{"formula": "tetragonal Ti4SnGeAs2Te4", "sg": "I-42m", "case": "at 1.5 GPa", "xc": "HSE06+D3(BJ)", "density of states within about 0.4 eV of the Fermi level [states/eV per atom]": 0.301}
{"formula": "monoclinic Gd2Co2Si3Ge3", "sg": "C2", "xc": "HISS", "density of states within about 0.4 eV of the Fermi level [states/eV per atom]": 0.222, "spin polarisation near the Fermi level [%]": 1.33, "largest spin moment on one atom [μB]": 7.081, "energy of mixing from GdCoSi3 and GdCoGe3 in the I4mm structure [meV/atom]": 23.65}
{"formula": "hexagonal WZrC2", "sg": "P-6", "xc": "r2SCAN meta-GGA", "density of states within about 0.4 eV of the Fermi level [states/eV per atom]": 0.491}
{"formula": "Ta2NbWGe2Si6", "sg": "I4mm", "xc": "DFT-LDA", "density of states within about 0.4 eV of the Fermi level [states/eV per atom]": 0.277}
{"formula": "tetragonal ZrTaGa4Al6", "sg": "I-42m", "xc": "HSE06 hybrid DFT", "density of states within about 0.4 eV of the Fermi level [states/eV per atom]": 0.315, "highest zone-centre vibration of the computed cell [cm⁻¹]": 344.2}
{"formula": "trigonal MoTaCN", "sg": "P31m", "xc": "DFT-LDA", "density of states within about 0.4 eV of the Fermi level [states/eV per atom]": 0.207}
{"formula": "monoclinic ScInSe2", "sg": "Cm", "xc": "optB86b-vdW", "density of states within about 0.4 eV of the Fermi level [states/eV per atom]": 0.149}
{"formula": "monoclinic Ca4Sn2Te7Se", "sg": "Pm", "xc": "DFT (PBEsol)", "remark": "doubtful", "density of states within about 0.4 eV of the Fermi level [states/eV per atom]": 0.363}